| compound | space group | system | theory | remark | result |
|---|---|---|---|---|---|
| Si | Fd3̄m | Cu interstitial at the interstitial-type Frank partial dislocation, Burgers vector 1/3⟨111⟩, line along ⟨110⟩, fault plane (111), core structure: 5/7 ring, with every atom fourfold, one defect per 15.4 Å of line | DFT-r2SCAN | not checked against measurements | charge transition level ε(+1/0) in the bulk, relative to the VBM 0.66 eV |
| AsGa | F4̄3m | Zn_i at the 90° Ga-core Shockley partial, Burgers vector 1/6⟨112⟩, line along ⟨110⟩, glide plane (111), core structure: glide set, with the double-period reconstruction, one defect per 16.0 Å of line | DFT-r2SCAN | not checked against measurements | charge transition level ε(+2/0) in the bulk, relative to the VBM 0.55 eV |